First-principles data

Formula & Symmetry & System & Theory & Remark & Result \\
\hline
CuPt2Zn & P4/mmm & cadmium substitutional on zinc (CdZn), on 1 of 8 sublattice sites & HSE06 hybrid DFT & doubtful: the average over energy may be far from the value at the Fermi level itself, and can even change the other way & electronic DOS in a window of about ±0.4 eV centered on the Fermi energy 0.288 states/eV per atom \\
HfPd2Ag & P4/mmm & neutral Ag-on-Hf antisite, 32-atom cell & r2SCAN+D3(BJ)-ATM+SOC & - & electronic DOS in a window of about ±0.4 eV centered on the Fermi energy 0.316 states/eV per atom \\
Ni6Pt5V & Immm & - & HISS & - & electronic DOS in a window of about ±0.4 eV centered on the Fermi energy 0.659 states/eV per atom \\
Al5In & P4/mmm & neutral indium-on-aluminum antisite (InAl) (site 3 of 3), 54-site supercell & r2SCAN meta-GGA & doubtful & electronic DOS in a window of about ±0.4 eV centered on the Fermi energy 0.369 states/eV per atom \\
CoCrNb & Amm2 & - & HSE06 hybrid DFT & - & electronic DOS in a window of about ±0.4 eV centered on the Fermi energy 0.762 states/eV per atom \\
C3Cr2Y2 & C2/m & - & r2SCAN+rVV10 & - & electronic DOS in a window of about ±0.4 eV centered on the Fermi energy 0.574 states/eV per atom \\
S3Se2TaTeZr2 & Cm & - & vdW-DF3-opt1 & - & electronic DOS in a window of about ±0.4 eV centered on the Fermi energy 0.400 states/eV per atom; formation energy referenced to the Cm phases of Zr2TaSe5Te and Zr2TaS5Te -3.542 meV per atom \\
BiIn2Pt9 & P4/mmm & - & DFT (PBEsol) & - & electronic DOS in a window of about ±0.4 eV centered on the Fermi energy 0.496 states/eV per atom \\
CNZr6 & P-31c & neutral nitrogen self-interstitial (N_i), 32-site supercell & r2SCAN meta-GGA & - & electronic DOS in a window of about ±0.4 eV centered on the Fermi energy 0.800 states/eV per atom \\
HfTaGe & I4/mmm & Zr substituting for Hf, 10% Zr & optB88-vdW & - & electronic DOS in a window of about ±0.4 eV centered on the Fermi energy 0.487 states/eV per atom \\
Hf2S3Se3Ta & - & two-dimensional crystal & r2SCAN meta-GGA & - & electronic DOS in a window of about ±0.4 eV centered on the Fermi energy 0.406 states/eV per atom \\
CuF3Rb & I4/mcm & - & TASK & - & electronic DOS in a window of about ±0.4 eV centered on the Fermi energy 0.285 states/eV per atom \\
Cu4GaY & Cmmm & zinc substitutional on gallium (ZnGa), on 1 of 6 sublattice sites & r2SCAN+D3(BJ)-ATM & - & electronic DOS in a window of about ±0.4 eV centered on the Fermi energy 0.466 states/eV per atom \\
InNb & I4/mmm & - & HSE06 hybrid DFT & - & electronic DOS in a window of about ±0.4 eV centered on the Fermi energy 0.512 states/eV per atom \\
Al3B2Ru4 & P4/mmm & gallium substitutional on aluminum (GaAl) (next to 2 Al, 4 B and 8 Ru), on 1 of 12 sublattice sites & DFT (PBEsol) & - & electronic DOS in a window of about ±0.4 eV centered on the Fermi energy 0.305 states/eV per atom \\
NbSSe & Cm & - & HSE06+D3(BJ) & - & electronic DOS in a window of about ±0.4 eV centered on the Fermi energy 0.624 states/eV per atom \\
Ca2Ga4InPt3 & P-4m2 & neutral vacant platinum site (VPt) (8-fold site), 30-site supercell & r2SCAN+SOC & - & electronic DOS in a window of about ±0.4 eV centered on the Fermi energy 0.432 states/eV per atom \\
NiAs-type STi & - & tantalum substitutional on titanium (TaTi), on 1 of 18 sublattice sites & HSE06 hybrid DFT & - & electronic DOS in a window of about ±0.4 eV centered on the Fermi energy 0.420 states/eV per atom \\
NSnZr3 & Cmcm & carbon substitutional on nitrogen (CN), on 1 of 6 sublattice sites & WC & - & electronic DOS in a window of about ±0.4 eV centered on the Fermi energy 0.517 states/eV per atom \\
Al3CoNiPt & P4/mmm & silver substitutional on platinum (AgPt), on 1 of 8 sublattice sites & DFT (PBEsol) & - & electronic DOS in a window of about ±0.4 eV centered on the Fermi energy 0.446 states/eV per atom \\
Mn & Fm-3m & - & DFT (PBEsol) & - & electronic DOS in a window of about ±0.4 eV centered on the Fermi energy 1.440 states/eV per atom \\
PdScSi & P31m & - & r2SCAN meta-GGA & - & electronic DOS in a window of about ±0.4 eV centered on the Fermi energy 0.494 states/eV per atom \\
OZr2 & P-3m1 & neutral vacant oxygen site (VO), 27-site supercell & HSE06 hybrid DFT & - & electronic DOS in a window of about ±0.4 eV centered on the Fermi energy 0.301 states/eV per atom \\
P7Ru12Sc2 & P-6 & sulfur substitutional on phosphorus (SP) (7-fold site), on 1 of 14 sublattice sites & r2SCAN+D3(BJ) & - & electronic DOS in a window of about ±0.4 eV centered on the Fermi energy 0.435 states/eV per atom \\
Ca3Pt6PdB2 & C2/m & - & HISS & - & electronic DOS in a window of about ±0.4 eV centered on the Fermi energy 0.173 states/eV per atom \\
Hf3N7Ti4 & I4mm & zirconium substitutional on titanium (ZrTi) (site 4 of 4), Zr doping level: 25% & r2SCAN meta-GGA & - & electronic DOS in a window of about ±0.4 eV centered on the Fermi energy 0.359 states/eV per atom \\
AuSr2Zn3 & Fmmm & neutral gold self-interstitial (Au_i), 36-site supercell & HSE06 hybrid DFT & - & electronic DOS in a window of about ±0.4 eV centered on the Fermi energy 0.526 states/eV per atom \\
CaPd3Sb4Sr2 & C222 & lithium substitutional on palladium (LiPd) (8-fold site), on 1 of 9 sublattice sites & r2SCAN-L & - & electronic DOS in a window of about ±0.4 eV centered on the Fermi energy 0.430 states/eV per atom \\
P2SbTi5 & I4/mcm & chlorine substitutional on phosphorus (ClP), Cl doping level: 25% & rMS-RPBEl & - & electronic DOS in a window of about ±0.4 eV centered on the Fermi energy 0.577 states/eV per atom \\
B2 RuAl & Pm-3m & - & MS-PBEl & - & electronic DOS in a window of about ±0.4 eV centered on the Fermi energy 0.745 states/eV per atom \\
CoMoP2 & P63/mmc & neutral Co-on-P antisite, 32-atom cell & r2SCAN meta-GGA & - & electronic DOS in a window of about ±0.4 eV centered on the Fermi energy 0.410 states/eV per atom; DOS spin polarization near EF -4.81 %; total magnetic moment per cell 3.517 μ_B; largest single-site spin moment (m_max) 2.149 μ_B \\
Fe4Ga4Y3 & I-42m & - & r2SCAN meta-GGA & - & electronic DOS in a window of about ±0.4 eV centered on the Fermi energy 0.729 states/eV per atom; DOS spin polarization near EF -7.87 %; largest single-site spin moment (m_max) 2.468 μ_B \\